At the ωB97X-D3(BJ) level, the exchange reaction RhF6(g) + Si2H6(g) → RhHF5(g) + SiH3SiH2F(g) (remark: a species has a lower, rearranged form) shows a ΔS of reaction at 1 bar and 298 K of 58.0 J/(mol K) and a ΔZPE_rxn of -0.6 kJ mol⁻¹.
According to optB88-vdW//r2SCAN+rVV10, the reaction RuO4 → RuO4* (in which the surface's Si-N bond parts) at a full inhibitor layer of butanoic acid (bound by nPrCOOH + NH2* → C4H7O2* + NH3; 4.3 per nm²) on amorphous Si3N4 with 4.3 NH2 and 4.3 NH per nm² (1.16 nm² cell) (remark: not checked against measurements; from a constrained structure, not a true saddle; its edge-sharing tetrahedra may be unusually reactive; its electronic state is in doubt; one patch of a glass that a learned potential made; the slab has a lower form) has an E_TS − E(separated reactants) of 4.63 eV, a ΔE‡ (from the adsorbed state) of 5.28 eV and an E_TS(inhibited) − E_TS(uninhibited), each at its best site of 4.44 eV.
According to transition-state theory on rev-vdW-DF2//r2SCAN+rVV10, the reaction MoOF3* + H2 → MoHF3(OH)* on amorphous SiO2 with 4.1 OH per square nanometre, following O-H* + MoOF4 → O-MoOF3* + HF (1.45 nm² cell, gas at 10 Pa) (remark: not checked against measurements; one patch of a glass that a learned potential made; the product can fall back, so it assumes a further step that takes 1 s; the slab has a lower form; with estimated vibrations) has a log10(net TOF / s⁻¹) at 150 °C, without competing reactions of -28.0, a log10(net TOF / s⁻¹) at 250 °C, without competing reactions of -24.9, a log10(net TOF / s⁻¹) at 350 °C, without competing reactions of -22.8 and a log10(net TOF / s⁻¹) at 450 °C, without competing reactions of -21.3.
At the r2SCAN+rVV10 with PBEsol's Born charges and ε∞ level, Al-doped rutile TiO2 with 2 Al replacing Ti and 1 O vacancy per 8 formula units (lowest arrangement found, (100) film at +2% biaxial strain, space group P1, the ideal rutile cell's axes, single domain at 0 K and fixed strain) (remark: this method missed its lab check; r2SCAN+rVV10 missed a lab check of how strain shifts anatase's soft mode; undoped rutile TiO2 comes out much too soft) shows a field-induced polarization perpendicular to the film at 1 MV/cm, for the softer field polarity of 2.43 μC cm⁻² and a capacitive energy density at 1 MV/cm (E ⊥ film plane, softer bias direction) of 1.22 J/cm³.
At the DFT-LDA level, monoclinic P21/c ZrO2 co-doped with Y (6.25%) and Nb (6.25%) on the cation sublattice (clamped to the polar phase's (001) plane at -2% biaxial strain, in its own lowest orientation, one quasi-random Zr28Y2Nb2O64 cell) (remark: not checked against measurements) shows an average clamped static dielectric constant of 19.1, a zero-frequency out-of-plane permittivity, strain-clamped, with the long axis along the film normal and an in-plane twofold axis of 16.0, a mean high-frequency relative permittivity of 5.39, a smallest principal value of ε_r^S (static) of 15.8, an intermediate principal clamped static permittivity ε^S of 20.2 and a largest principal static dielectric constant at fixed strain of 21.4.
According to r²SCAN, manganese incorporated on the aluminum sublattice in NiAl (nickel monoaluminide) (Pm-3m) (remark: not checked against measurements) has an E_sol(Mn), μ_Mn = E_bulk(Mn), μ_Al = E_bulk(Al) of 0.80 eV.
According to ωB97M(2)//PBE0-D3(BJ), the gas-phase reaction Pt(dmap)2 + H2O → Pt(OH)(dmap) + Hdmap (dmap: 1-dimethylamino-2-propoxo) (remark: not checked against measurements; the saddle lies below the separated products; the barrier from the reactants' complex may be much higher) has an enthalpy of activation at 298 K (one step, relative to separated reactants) of 95.6 kJ mol⁻¹.
At the r2SCAN+rVV10 level, Hf0.5Zr0.5O2 (polar orthorhombic Pca2₁) doped with La on 6.25% of the cation sublattice and charge-balanced by vacancies on 1.56% of O sites ((111) film at -1% biaxial strain, one quasi-random Hf15Zr15La2O63 cell, uniform polarization reversal with the polar and spacer layers swapping roles) (remark: this method missed its lab check; real films switch at far lower fields) shows an intrinsic coercive field from max. dE/dP along the path, forward switching of 8.7 MV/cm and an intrinsic coercive field from the maximum slope of the switching path, backward of 5.4 MV/cm.
According to r2SCAN+rVV10, Sn(tBu)(NMe2)3 adsorbed on bare Cu(111) (coverage 0.67 per nm², intact) (remark: this method missed its lab check; partly dissociated, with a bond stretched by over 18%; at best metastable, as a reacted form is lower in r2SCAN+rVV10) has an electronic adsorption energy ΔE_ads, exothermic negative of -1.97 eV.
According to ωB97M-V/SMD//B3LYP-D4, the aqueous cleavage of the Si-Si bond of SiF-Si under the dimer of a nine-atom cage cut from Si(100) and capped with H (a cluster model of silicon) by water (3 further explicit waters, in pure water, direct path with no adduct) (remark: this method missed its lab check; a structure keeps a stray imaginary mode; the vibrations don't confirm a saddle) has an electronic energy of the first transition state relative to the separated reactants (Si-O forms, Si-Si breaks and 2 H transfers) of 54.1 kJ/mol.
According to HISS + transition-state theory with r2SCAN prefactors, oxygen vacancy in amorphous Ga–Zn–O (Ga:Zn = 1:5) (mean over samples) (remark: a learned potential made the glass; not checked against measurements) has a log10 of the defect diffusion coefficient in cm²/s for charge state +2 at 100 °C of -23.1, a log10 of the defect diffusion coefficient in cm²/s for charge state +2 at 200 °C of -18.5, a log10 of the defect diffusion coefficient in cm²/s for charge state +2 at 300 °C of -15.5 and a log10 of the defect diffusion coefficient in cm²/s for charge state +2 at 400 °C of -13.4.
At the r2SCAN+rVV10 level, (Ca, Hf)-codoped w-GaN with Ca on 4.17% and Hf on 4.17% of cation sites (stress-free, one quasi-random Ga44Ca2Hf2N48 cell, uniform polarization reversal through the layered hexagonal structure) shows a mean displacement of the anion sublattice relative to the cation sublattice of 1.264 Å and a path-averaged Z* per anion of -2.98 e.
At the r2SCAN ΔSCF level, the O atom (of those within 4 Å) whose 1s level changes most at interstitial H (charge -1) in reduced-density amorphous InGaZnO4 (ρ = 5.24 g cm⁻³) (remark: not checked against measurements; a learned potential made the glass; without the cell's charged background, about 0.2 eV higher per unit of positive charge; some sites aren't minima in HSE06; some sites include a lasting rearrangement of the glass; most sites probably have a lower form) shows an O 1s core-level shift (CLS) averaged over 32 sites and referenced to the mean O binding energy in the defect-free film of -0.34 eV, a minimum ΔE_B(O 1s) over 32 sites, referenced to the mean for O in the defect-free film of -1.46 eV, an O 1s core-level binding energy shift relative to the O average in the defect-free film (maximum over 32 sites) of 0.46 eV, a chemical shift of the O 1s binding energy with respect to its average in the defect-free film, averaged over the 4 O atoms bound to 2 Ga and 1 Zn of -0.07 eV, a chemical shift of the O 1s binding energy with respect to its average in the defect-free film, averaged over the 4 O atoms bound to 1 Ga and 2 Zn of -0.34 eV and a chemical shift of the O 1s binding energy with respect to its average in the defect-free film, averaged over the 3 O atoms bound to 1 In and 2 Ga of -0.03 eV.
According to r2SCAN with semicore states, an O atom (bonded to 1 In and 2 Ga at 1.82 to 2.22 Å) in In-Ga-Zn oxide (amorphous, 3:2:1 metal atomic ratio) (defect-free, quenched sample 2) (remark: such values missed their lab check; a learned potential made the glass) has a ¹⁷O quadrupole coupling constant (C_Q) of 5.45 MHz.
According to r2SCAN+rVV10//rev-vdW-DF2, CH2C(CH2)NH* → CH2C(CH2)N* + H* on the Si-terminated CoSi2(111) surface (remark: the same calculation in rev-vdW-DF2 missed its lab check) has an E_a from the adsorbed reactant of 0.99 eV.
According to HSE06 ΔSCF on r2SCAN+rVV10 geometries, a Ga atom (in C4H10Ga; bonded to 2 C, and to F of the surface) of reacted GaEt3 (split into C4H10FGa (with F from the slab, with no bond to the surface) and C2H5 (on Si)) on F–Si(100)(2×1) with one Si–F bond per dimer atom (coverage 0.85 per nm²) (remark: not checked against measurements; other products may be lower) has a core-level Ga 2p3/2 binding-energy shift (relative to Ga bonded to 3 C in gaseous GaEt3) of 0.88 eV.
According to PBEsol on HSE06 geometries, a nitrogen-site vacancy next to carbon incorporated on the nitrogen sublattice in sinoite (disilicon dinitride oxide) (charge -1, spin 1/2, about C1 symmetry, nucleus: Si with 1 O at 1.64 Å and 2 N at 1.72 to 1.75 Å, with the most spin) (remark: the isotropic part lacks core polarization) has a ²⁹Si a_iso of -745 MHz and a b(²⁹Si) (A∥ = a + 2b) of -42.2 MHz.
According to r2SCAN ΔSCF on r2SCAN+rVV10 geometries, a surface Mg atom (bonded to 5 O, and to C of the adsorbate; 0.1 Å above the adsorbate-free surface's top heavy atom) beside intact adsorbed CF2 on clean MgO(100) (coverage 0.71 per nm²) (remark: its lab check passed, but had no case like this; at best metastable, as a reacted form is lower) has a Mg 2p3/2 CLS relative to the substrate component of 0.34 eV, a Mg 2p3/2 initial-state shift vs. the substrate line of 0.16 eV and a Mg 2p3/2 core-level shift from the substrate line (final-state part only) of 0.18 eV.
At the r2SCAN on r2SCAN+rVV10 geometries level, a surface O atom (bonded to 3 Al; 3.0 Å below the adsorbate-free surface's top heavy atom) beside reacted HBr (split into Br (with no bond to the surface) and H (on O)) on amorphous Al2O3 with a surface OH density of 7.2 nm⁻² (coverage 0.90 per nm²) (remark: one small patch, and a learned potential made the glass; the surface is metastable, as it has a lower form; other products may be lower) shows a ground-state partial charge on O from Bader analysis of -1.66 e and an O Bader charge (core-hole state, incl. hole charge) of -0.93 e.
At the r2SCAN+rVV10 level, a free-standing (011) slab of antipolar orthorhombic (Pbca) Hf0.5Zr0.5O2 with 7 cation layers (indexed on a 10.0 × 5.2 × 5.1 Å cell, Hf and Zr in alternate planes, bare) (remark: not checked against measurements) shows a d_1,2 (cation layers numbered from the higher-E_vac surface) of 1.628 Å, a d_2,3 (cation layers numbered from the higher-E_vac surface) of 1.880 Å, a d_3,4 (cation layers numbered from the higher-E_vac surface) of 1.823 Å, a d_4,5 (cation layers numbered from the higher-E_vac surface) of 1.817 Å, a d_5,6 (cation layers numbered from the higher-E_vac surface) of 1.874 Å and a d_6,7 (cation layers numbered from the higher-E_vac surface) of 1.637 Å.
At the binary-encounter-Bethe (BEB) theory on Hartree-Fock orbitals with an ωB97M-V threshold level, gaseous InH2(SMe) (name: dihydrido(methanethiolato)indium) (remark: not checked against measurements) shows an electron-impact TICS at 70 eV of 11.6 Å², an electron-impact TICS at 100 eV of 11.1 Å², an electron-impact TICS at 200 eV of 8.67 Å², an electron-impact TICS at 500 eV of 5.12 Å² and an electron-impact TICS at 1000 eV of 3.13 Å².
At the scalar-relativistic r2SCAN level, an isolated pair of neutral Si and Zr atoms (lowest electronic state found) shows an energy spacing of the two most stable electronic configurations identified at an interatomic distance of 0.5 Å of 0.73 eV, an energy spacing of the two most stable electronic configurations identified at an interatomic distance of 0.9 Å of 0.08 eV, an energy spacing of the two most stable electronic configurations identified at an interatomic distance of 1 Å of 0.71 eV, an energy spacing of the two most stable electronic configurations identified at an interatomic distance of 1.1 Å of 0.55 eV, an energy spacing of the two most stable electronic configurations identified at an interatomic distance of 1.2 Å of 0.20 eV and an energy spacing of the two most stable electronic configurations identified at an interatomic distance of 1.3 Å of 0.21 eV.
According to r2SCAN-D4//PBE0-D3(BJ), gaseous CoCl2 (10 Pa in 100 Pa of N2) (remark: not checked against measurements; a ground state's spin is unsure) has a log10 of the fraction of formula units in monomeric form at equilibrium at 100 °C of -3.4, a log10 of the fraction of formula units in monomeric form at equilibrium at 200 °C of -1.4, a log10 of the fraction of formula units in monomeric form at equilibrium at 300 °C of -0.3 and a log10 of the fraction of formula units in monomeric form at equilibrium at 400 °C of 0.0.
According to ωB97M-V/SMD//B3LYP-D4, the sixth intermediate in the aqueous cleavage of the Si-N bond of Si(NH2)2(OH)-NHSiH3 (a cluster model of silicon nitride) by water (helped by H2PO4⁻) (3 further explicit waters, etchant at 1 mol/L, associative path; at this point: adduct) has a WBI of the Si–N bond to the leaving group of 0.74, an IAO net charge q(Si) of the central atom of 1.75 e and an IAO charge q(N) of the leaving atom of -1.18 e.
At the CCSD(T)//PBE0-D3(BJ) level, the gas-phase reaction AlCl2(NEt2) → AlHCl2 + EtN=CHMe (remark: not checked against measurements) shows a ΔH_rxn at 298 K of 162.3 kJ mol⁻¹.
At the transition-state theory on optB88-vdW//r2SCAN+rVV10 level, the reaction Hf(MeCp)2Me2 → Hf(MeCp)2Me* + Me* (Hf(MeCp)2Me2 = dimethylbis(methylcyclopentadienyl)hafnium) on OH-terminated amorphous HfO2 (6.7 OH nm⁻²) (1.19 nm² cell, gas at 10 Pa) (remark: r2SCAN+rVV10 missed its lab check on sticking probabilities; a lower path may exist; crowded by its periodic images; one patch of a glass that a learned potential made; other bonds change too; with estimated vibrations) shows a log10 of the surface reaction rate constant relative to the adsorbed state, k in s⁻¹, T = 250 °C of -3.4.
According to ωB97M-V//ωB97X-D3(BJ), H atom loss from the rearranged gas-phase O2CH⁺ ion to give CO2⁺ (parent molecule: the neutral radical of the formato ligand) (remark: not checked against measurements) has a dissociation energy D_0 of 5.69 eV.
According to HSE, boron incorporated on the selenium sublattice in hexagonal cadmium selenide has a nearest-neighbor B-Se distance (charge state +3) of 1.98 Å, a distance of the B atom from the lattice site, charge +3 of 2.85 Å, a nearest-neighbor B-Cd distance (charge state 0) of 2.41 Å, a distance of the B atom from the lattice site, charge 0 of 0.02 Å, a nearest-neighbor B-Cd distance (charge state -1) of 2.27 Å and a distance of the B atom from the lattice site, charge -1 of 0.04 Å.
At the HSE06 at r2SCAN's lattice level, the hydrogen interstitial next to an oxygen-site vacancy in bixbyite indium oxide (Ia-3) (charge +1, C1 symmetry, local vibrational mode: the highest of 3) (remark: the H fills the vacancy) shows a harmonic wavenumber ν̃ of 1079 cm-1.
At the harmonic transition-state theory on RPBE//rev-vdW-DF2 level, the reaction chain-C6* → CCCCC* + C* on Si-terminated C54-TiSi2(111) (chain-C6: a chain of bare carbon atoms) (remark: the surface itself rearranges) shows a log10 of the forward rate constant in s⁻¹ at 200 °C of -1.1, a log10 of the forward rate constant in s⁻¹ at 300 °C of 1.5, a log10 of the forward rate constant in s⁻¹ at 400 °C of 3.3 and a log10 of the site-normalized backward rate constant in s⁻¹ at unit coverages, 300 °C of -0.9.
At the HISS level, H_i defect in amorphous In-Zn oxide, cation ratio In:Zn = 5:1 (174-atom sample no. 1) (remark: a learned potential made the glass; the activation energy is too high, to judge by measurements) shows a long-range E_m from the lowest-energy site in the +1 charge state of 1.30 eV.
According to PBEsol ΔSCF on r2SCAN+rVV10 geometries, an N atom (bonded to 2 C and Si, and to Rh of the surface; one of 2 alike) of intact adsorbed SiMe2(NMe2)2 on adsorbate-free Rh(111) (coverage 1.01 per nm²) (remark: its lab check passed, but had no case like this) has a N 1s core-level binding energy (CLBE, Fermi-level reference, aligned to one measured peak) of 399.69 eV.